Task: estimate the r²SCAN+rVV10//rev-vdW-DF2 result for SiCl<sub>3</sub>CH<sub>2</sub>CHCH<sub>2</sub> adsorbed on CoSi<sub>2</sub>(110) exposing both Co and Si atoms (remark: the same calculation in rev-vdW-DF2 missed its lab check).
Answer: E<sub>ads</sub> (negative if bound) -1.62 eV and ΔE<sub>f</sub> [CH<sub>4</sub>(g)/SiH<sub>4</sub>(g)/HCl(g)/H<sub>2</sub>(g) reference] -0.96 eV

Q: What does rev-vdW-DF2 give for CH2CCH2 adsorbed on Al/Ir-terminated IrAl(110) (remark: this method missed its lab check)?
A: The E<sub>ads</sub> (negative if bound) is -1.80 eV and the energy of formation from CH<sub>4</sub>(g) and H<sub>2</sub>(g) is 2.91 eV.

Q: What does ωB97M-V//r²SCAN+rVV10 give for MeNH2 adsorbed on fluorinated monoclinic HfO2(-111), with 18.3 F per nm² (coverage 0.76 per nm², intact) (remark: not checked against measurements; the surface is metastable, as it has a lower form; a bond of the surface opens)?
A: The adsorption energy E<sub>ads</sub> (negative = exothermic) is -1.65 eV.

Q: What does RPBE-D3//r²SCAN+rVV10 give for Ge(100)-(2×1) with one H on each dimer atom and adsorbed H<sub>2</sub>O (undissociated, 0.78 molecules/nm²) (remark: not checked against measurements)?
A: The adsorption energy E<sub>ads</sub> (negative = exothermic) is -0.21 eV.

Q: What does rev-vdW-DF2//r²SCAN+rVV10 give for SiH(NMe2)3 adsorbed on β-Si3N4(0001) with 6.0 OH and 6.0 NH per nm² (coverage 0.67 per nm², intact) (remark: not checked against measurements; the surface is metastable, as it has a lower form)?
A: The adsorption energy E<sub>ads</sub> (negative = exothermic) is -0.86 eV.

Q: What does rev-vdW-DF2//r²SCAN+rVV10 give for Co(acac)2 adsorbed on α-cristobalite SiO2(101) with 4.9 single silanols per nm² (undissociated, 0.61 molecules/nm²) (remark: the same calculation in r2SCAN+rVV10 missed its lab check)?
A: The adsorption energy E<sub>ads</sub> (negative = exothermic) is -1.19 eV.

Task: estimate the RPBE//rev-vdW-DF2 result for WCl<sub>6</sub>/W(110) (remark: the same calculation in rev-vdW-DF2 missed its lab check; some starts fell apart, so it may be short-lived).
Answer: E<sub>ads</sub> (negative if bound) -1.64 eV and energy of formation from W(s), HCl(g) and H<sub>2</sub>(g) -2.39 eV

Task: estimate the RPBE-D3//r²SCAN+rVV10 result for HfCl<sub>4</sub> on hydroxylated rutile SnO<sub>2</sub> (110) with 4.7 on-top OH and 4.7 bridging OH groups per nm² (undissociated, 0.78 molecules/nm²) (remark: not checked against measurements; depends on the slab's thickness).
Answer: adsorption energy E<sub>ads</sub> (negative = exothermic) -1.28 eV

Q: What does HSE06-D3//r²SCAN+rVV10 give for pyridine adsorbed on a free monolayer of h-BN (undissociated, 0.74 molecules/nm²) (remark: not checked against measurements)?
A: The adsorption energy E<sub>ads</sub> (negative = exothermic) is -0.47 eV.

Task: estimate the ωB97M-V//r²SCAN+rVV10 result for SiF4 adsorbed on 4H-SiC(0001), with one OH on each top Si atom (coverage 1.02 per nm², intact) (remark: not checked against measurements; an idealized termination).
Answer: adsorption energy E<sub>ads</sub> (negative = exothermic) -0.31 eV

Q: What does rev-vdW-DF2//r²SCAN+rVV10 give for aniline adsorbed on bare bixbyite Y2O3(111) (undissociated, 0.52 molecules/nm²)?
A: The adsorption energy E<sub>ads</sub> (negative = exothermic) is -1.58 eV.

Q: What does ωB97M-V//r²SCAN+rVV10 give for tricarbonyl(1,3-cyclohexadiene)ruthenium adsorbed on hydroxylated α-Al2O3(0001), with 15.3 bridging OH per nm² (undissociated, 0.73 molecules/nm²) (remark: not checked against measurements)?
A: The adsorption energy E<sub>ads</sub> (negative = exothermic) is -0.82 eV.

Task: estimate the RPBE-D3//r²SCAN+rVV10 result for SiH3(NiPr2) adsorbed on Si(100)-(2×1), with one H on each dimer atom (coverage 0.85 per nm², intact) (remark: not checked against measurements).
Answer: adsorption energy E<sub>ads</sub> (negative = exothermic) -0.40 eV

Task: estimate the r²SCAN+rVV10//rev-vdW-DF2 result for AlF2I adsorbed on Al-terminated Al3Ta(110) (remark: the same calculation in rev-vdW-DF2 missed its lab check).
Answer: E<sub>ads</sub> (negative if bound) -2.78 eV and ΔE<sub>f</sub> [Al(s), HF(g), HI(g), H<sub>2</sub>(g) reference] -6.25 eV

Task: estimate the r²SCAN+rVV10 result for N<sub>2</sub>O/wz-ZnO(10-10) (clean) (undissociated, 0.75 molecules/nm²).
Answer: adsorption energy E<sub>ads</sub> (negative = exothermic) -0.54 eV

Task: estimate the rev-vdW-DF2 result for O<sub>2</sub> adsorbed on RhSi(011) (MnP type, b < a < c setting) with Si termination (remark: this method missed its lab check).
Answer: E<sub>ads</sub> (negative if bound) -2.20 eV and energy of formation from H<sub>2</sub>O(g) and H<sub>2</sub>(g) 2.65 eV

Q: What does rev-vdW-DF2 give for hexafluoroacetylacetone (enol) adsorbed on bare RuAl(110) (undissociated, 1.00 molecules/nm²) (remark: the same calculation in r2SCAN+rVV10 missed its lab check)?
A: The adsorption energy E<sub>ads</sub> (negative = exothermic) is -2.21 eV.

Q: What does rev-vdW-DF2 give for NEt3 adsorbed on bare Ru(0001) (undissociated, 0.99 molecules/nm²) (remark: the same calculation in r2SCAN+rVV10 missed its lab check)?
A: The adsorption energy E<sub>ads</sub> (negative = exothermic) is -1.23 eV.

Task: estimate the optB88-vdW//rev-vdW-DF2 result for MoCl5 adsorbed on Mo(110) precovered with 7.1 CH3 per nm² (1.12 nm² cell) (remark: the same calculation in rev-vdW-DF2 missed its lab check on clean surfaces; the layer rearranges into a higher form than its reference, and a lower one may exist).
Answer: E<sub>ads</sub> (negative if bound) -1.98 eV

Q: What does vdW-DF2 give for PhSH adsorbed on TiN(111), with a full layer of O in the places of the next N, and H on one O in three (coverage 1.08 per nm², intact) (remark: not checked against measurements; an idealized termination)?
A: The adsorption energy E<sub>ads</sub> (negative = exothermic) is -0.75 eV.

Q: What does rev-vdW-DF2//r²SCAN+rVV10 give for PH<sub>3</sub> on unpassivated amorphous InGaZnO<sub>4</sub> (undissociated, 0.86 molecules/nm²) (remark: not checked against measurements; one small patch, and a learned potential made the glass)?
A: The adsorption energy E<sub>ads</sub> (negative = exothermic) is -1.02 eV.

Q: What does optB88-vdW//rev-vdW-DF2 give for PH<sub>3</sub>/Rh(111) (remark: the same calculation in rev-vdW-DF2 missed its lab check)?
A: The E<sub>ads</sub> (negative if bound) is -1.70 eV.

Q: What does HSE06-D3//r²SCAN+rVV10 give for WF<sub>6</sub> adsorption on diamond(100)-(2 × 1) with both dimer atoms each bearing one H (undissociated, 0.99 molecules/nm²) (remark: not checked against measurements; the gap nearly closes, so it's sensitive to the cell and method)?
A: The adsorption energy E<sub>ads</sub> (negative = exothermic) is -0.28 eV.

Task: estimate the ωB97M-V//r²SCAN+rVV10 result for adsorbed GaCl<sub>3</sub> on clean anatase-TiO<sub>2</sub>(101) (undissociated, 0.86 molecules/nm²) (remark: not checked against measurements; counts from the monomer, though the vapour can be largely dimers).
Answer: adsorption energy E<sub>ads</sub> (negative = exothermic) -2.22 eV

Q: What does rev-vdW-DF2 give for (CH3)2NNH2/ε-TaN(10-11) (N-terminated surface) (remark: this method missed its lab check)?
A: The E<sub>ads</sub> (negative if bound) is -2.06 eV and the E<sub>f</sub> [CH<sub>4</sub>(g)/NH<sub>3</sub>(g)/H<sub>2</sub>(g) reference] is 1.33 eV.

Task: estimate the ωB97M-V//r²SCAN+rVV10 result for atomic Cl adsorbed on bare Si0.5Ge0.5(100), with buckled dimers (p(2×2)) (coverage 0.82 per nm²) (remark: the same calculation in r2SCAN+rVV10 missed its lab check; one random arrangement of the alloy).
Answer: adsorption energy E<sub>ads</sub> (negative = exothermic) -3.85 eV and adsorption energy per half Cl<sub>2</sub> molecule consumed, free Cl<sub>2</sub> as reference -2.60 eV

Task: estimate the rev-vdW-DF2 result for MoO<sub>2</sub>Cl<sub>2</sub> on clean β-Mo<sub>2</sub>N(001) (undissociated, 0.69 molecules/nm²) (remark: the same calculation in r2SCAN+rVV10 missed its lab check; the surface is metastable, as it has a lower form).
Answer: adsorption energy E<sub>ads</sub> (negative = exothermic) -5.19 eV

Q: What does rev-vdW-DF2 give for Al(C<sub>2</sub>H<sub>5</sub>)I<sub>2</sub> adsorbed on Al-terminated γ-TiAl(110) (remark: this method missed its lab check; some starts fell apart, so it may be short-lived)?
A: The E<sub>ads</sub> (negative if bound) is -1.97 eV and the ΔE<sub>f</sub> [Al(s), CH<sub>4</sub>(g), HI(g), H<sub>2</sub>(g) reference] is -2.50 eV.

Task: estimate the r²SCAN+rVV10 result for MgCp2 adsorbed on a free monolayer of MoS2, with one top S in 16 missing (undissociated, 0.72 molecules/nm²) (remark: not checked against measurements).
Answer: adsorption energy E<sub>ads</sub> (negative = exothermic) -0.55 eV

Task: estimate the optB88-vdW//rev-vdW-DF2 result for SiH<sub>3</sub>N(C(CH<sub>3</sub>)(NCH<sub>3</sub>))(CH<sub>3</sub>) adsorbed on the mixed Co/Si-terminated CoSi(100) surface (remark: the same calculation in rev-vdW-DF2 missed its lab check; some starts fell apart, so it may be short-lived).
Answer: E<sub>ads</sub> (negative if bound) -2.65 eV and ΔE<sub>f</sub> [CH<sub>4</sub>(g)/NH<sub>3</sub>(g)/SiH<sub>4</sub>(g)/H<sub>2</sub>(g) reference] 1.53 eV

Q: What does RPA+rSE@PBEsol//r²SCAN+rVV10 give for SiCl<sub>4</sub> on the clean bixbyite In<sub>2</sub>O<sub>3</sub>(111) surface (undissociated, 0.56 molecules/nm²) (remark: not checked against measurements; at best metastable, as a reacted form is lower in r2SCAN+rVV10)?
A: The adsorption energy E<sub>ads</sub> (negative = exothermic) is -0.69 eV.

Q: What does RPBE-D3//r²SCAN+rVV10 give for 1,3-dimethylimidazol-2-ylidene adsorbed on amorphous Si2N2O with 1.7 NH2, 3.4 OH and 3.4 NH per nm² (undissociated, 0.85 molecules/nm²) (remark: not checked against measurements; one small patch, and a learned potential made the glass; the surface is metastable, as it has a lower form)?
A: The adsorption energy E<sub>ads</sub> (negative = exothermic) is -1.04 eV.